DFT results

## elementary step CH2CHCCH2* + O* → CH2CHCCH* + OH* on Rh(211)
optB88-vdW//rev-vdW-DF2 results
remark: not checked against measurements
reaction energy for separately adsorbed reactants and products: -0.54 eV

## Ba1 Mg2 Si2 in I4/mmm, tetragonal, after r2SCAN structural relaxation
LAK results
product of bulk resistivity and electron mean free path for current along a, with constant mean free path: 76.5 ×10⁻¹⁶ Ω m²
c-axis ρ₀λ figure of merit in the constant-mean-free-path approximation: 106 ×10⁻¹⁶ Ω m²
ρ_0λ from the directionally averaged conductivity in the constant-mean-free-path approximation: 84.4 ×10⁻¹⁶ Ω m²

## W (110), bare, reaction MoF6 → MoF5* + F* at a full inhibitor layer of aniline (bound by aniline → C6H6N* + ½ H2; 2.0 per nm²), less one molecule per cell,, A = 1.48 nm², P = 10 Pa
transition-state theory on optB88-vdW//r2SCAN+rVV10 results
remark: not checked against measurements; from a constrained structure, not a true saddle; other bonds change too; with estimated vibrations
log10 of the backward rate constant (s⁻¹) at 400 °C: 4.8
log10 of the probability of reaction per gas-surface collision at 400 °C: 0.0

## low-density amorphous structure of InGaZnO4 at 4.75 grams per cubic centimetre, Ga atom (neighbours O at 1.83, 1.86, 1.86 and 1.86 Å; nearest metal In at 2.99 Å; 4.88 Å from the defect) at an O vacancy (charge +1; the missing O was bonded to 2 In and 1 Ga; nearest metals In at 1.8 Å, Ga at 2.0 Å, Zn at 3.0 Å, In at 3.1 Å and Ga at 3.4 Å)
HSE06 on r2SCAN geometries results
remark: not checked against measurements; a learned potential made the glass; this method's Ga and In couplings were 30 to 70% too small in two measured radicals; the isotropic part lacks core polarization; this form is never the stable one in HSE06
isotropic hyperfine parameter for ⁶⁹Ga: 23.6 MHz
smallest-magnitude principal value of the ⁶⁹Ga hyperfine tensor: 21.6 MHz
⁶⁹Ga hyperfine coupling A_yy (intermediate-magnitude principal value): 21.9 MHz
largest-magnitude principal value of the ⁶⁹Ga hyperfine tensor: 27.1 MHz

## clean p(2×2)-reconstructed Si0.5Ge0.5(100) surface with asymmetric dimers, reaction PH2(tBu) → PH2* + tBu* (PH2(tBu) = (tert-butyl)phosphine), 1.22 nm² periodic slab model
optB88-vdW//r2SCAN+rVV10 results
remark: r2SCAN+rVV10 missed its lab check on barriers; a lower path may exist; one random arrangement of the alloy
activation barrier from the adsorbed state: 2.48 eV
energy of the transition state with respect to the separated reactants: 0.87 eV

## gas-phase dissociative electron attachment e⁻ + SeMe(CF3) → SeMe + CF3⁻
CCSD(T)//ωB97X-D3(BJ) results
remark: not checked against measurements
thermochemical reaction threshold ΔE(0 K): 1.01 eV

## gas-phase reaction HfF3Cl → HfF3 + Cl
a collision-limit estimate on CCSD(T)//PBE0-D3(BJ) results
remark: not checked against measurements
maximum possible log10 k∞ at 200 °C, k∞ in s⁻¹: -39.5
maximum possible log10 k∞ at 300 °C, k∞ in s⁻¹: -29.8
maximum possible log10 k∞ at 400 °C, k∞ in s⁻¹: -22.9

## Si–Ge bond cleavage in SiH(OH)2-GeH3 (a cluster model of SiGe) by HF in aqueous solution, plus 3 explicit H2O, etchant conc. 1 M, proceeding associatively
ωB97M-V/SMD//B3LYP-D4 results
remark: this method missed its lab check
electronic energy of the reactant complex relative to the isolated reactants: -37.9 kJ/mol
ΔE_elec of TS1 (Si–F formation, 2 H transfers) vs. separated reactants: -4.4 kJ/mol
electronic energy of the first intermediate (adduct) relative to the separated reactants: -17.7 kJ/mol
electronic energy of TS2 (Si-Ge bond cleavage) relative to the separated reactants: 0.3 kJ/mol
INT2 electronic energy relative to infinitely separated reactants (bond broken, new substituent on the central atom): -20.6 kJ/mol
electronic energy of TS3 (H transfer) relative to the separated reactants: -18.9 kJ/mol

## La-doped tetragonal (P42/nmc) Hf0.5Zr0.5O2 with La on 6.25% of cation sites and compensating vacancies on 1.56% of O sites, fully relaxed Hf15Zr15La2O63 supercell, one special quasi-random structure
GGA-PBEsol results
remark: not checked against measurements; the tetragonal cell is distorted, and is tetragonal only on average
mean electronic dielectric constant: 5.30

## isolated B⁰–Al⁰ atom pair, lowest state found, classical two-body scattering using the repulsive portion of V(R), COM collision energy
scalar-relativistic MP2 results
remark: not checked against measurements
cross section for momentum transfer at an energy of 100 eV: 1.69 Å²
cross section for momentum transfer at an energy of 300 eV: 0.809 Å²
cross section for momentum transfer at an energy of 1000 eV: 0.318 Å²
cross section for momentum transfer at an energy of 3000 eV: 0.105 Å²

## N2 adsorbed on AlN(0001), with NH2 on three in four of the top Al atoms and NH3 on the rest, coverage 1.00 per nm², intact
r2SCAN+rVV10 results
remark: not checked against measurements; the slab has an unscreened polarization field
E_ad (negative values indicate attraction to the surface): -0.11 eV

## LaPt2Si2 in P4/nmm, r2SCAN structure
r2SCAN with spin–orbit coupling + Boltzmann transport with a constant mean free path results
remark: the same calculation in r2SCAN missed its lab check; the mean Hall coefficient's sign depends on the scattering that is assumed; so anisotropic that a polycrystal's value can lie far from the mean
apparent carrier concentration from the magnitude of the mean Hall coefficient at 295 K: 3.45 ×10²² cm⁻³
Hall mobility at 295 K normalized to a 1 nm mean free path: 1.25 cm² V⁻¹ s⁻¹

## the gas-phase reaction RhCl(CO)2 → Rh(CO)2 + Cl
CCSD(T)//PBE0-D3(BJ) results
remark: not checked against measurements
molar enthalpy of reaction at 298 K: 363.0 kJ/mol

## amorphous In-Zn oxide (In:Zn = 1:1), O atom (neighbours In at 2.05 Å (which has 5 O), In at 2.09 Å (5 O), In at 2.18 Å (6 O); 2.54 Å from the defect) at an O vacancy (charge 0; the missing O was bonded to 4 In; nearest metals In at 1.9 Å, In at 2.1 Å, In at 2.2 Å, In at 2.4 Å and Zn at 3.5 Å), 1 eV broadening, energy scale calibrated to ZnO's measured peak
r2SCAN with a full core hole results
remark: such values missed their lab check; a learned potential made the glass; it may ionize in a larger cell
O K-edge absorption threshold (taken at a cross-section of 0.25 Mb): 531.28 eV
spectral centroid E_c of the oxygen K-edge absorption in the range 528 to 548 eV: 538.20 eV
energy of the 1st of 2 peaks in the oxygen K-edge X-ray absorption spectrum: 532.7 eV
O K-edge photoabsorption peak location (no. 2 of 2): 537.2 eV

## (0001)-oriented wurtzite ZnO between short-circuited tantalum-terminated TaN(111) electrodes, 8 cation planes thick, rock-salt TaN strained to fit the film, single domain, planes counted from the interface that the polarization points away from
r2SCAN+rVV10 results
remark: not checked against measurements; an interface reacted
cation–anion polar displacement along the film normal in cation plane 1: 2.38 Å
cation–anion polar displacement along the film normal in cation plane 2: 0.61 Å
cation–anion polar displacement along the film normal in cation plane 3: 0.62 Å
cation–anion polar displacement along the film normal in cation plane 4: 0.62 Å
cation–anion polar displacement along the film normal in cation plane 5: 0.62 Å
cation–anion polar displacement along the film normal in cation plane 6: 0.62 Å

## gas-phase AlH2F fragmenting into AlH2 and atomic fluorine
CCSD(T)//ωB97X-D3(BJ) results
remark: not checked against measurements
BDE(0 K): 6.84 eV